Computed values

When LiNbO3-type ZnTiO3 (space group R3c) (+0.8% uniaxial strain along [1-100]) is calculated with r2SCAN, the minimum optical phonon frequency ω_min at the Γ point (imaginary modes negative) is 125.9 cm^-1, the one-third of the trace of the high-frequency dielectric tensor is 5.521 and the zero-frequency electronic refractive index (directional average) is 2.350.